PBEsol ΔSCF on r²SCAN geometries gives Ge at the Y position complexed with a vacancy on the O sublattice (GeY–VO) in cubic Y2O3 in Ia-3 (charge -3, on the Y site with 6 O at 2.25 to 2.33 Å, atom: Y with 5 O at 2.26 to 2.33 Å and 1 Ge at 2.81 Å, 2.4 Å from the defect) (remark: such values missed their lab check, which had only other elements) a core-level Y 3d binding-energy shift (relative to the same site in the perfect crystal) of -1.41 eV and a core-level Y 3d binding-energy shift (relative to the mean over Y's sites in the perfect crystal) of -1.34 eV.